DFT results

At the r²SCAN level, TaSi2/InAs(100) shows an interfacial energy σ of 1.48 J m-2.

At the r2SCAN+rVV10 level, ScSe(100)/MgO(100) shows a minimum distance across the interface d_min of 3.11 Å and an interface dipole barrier of 0.125 eV.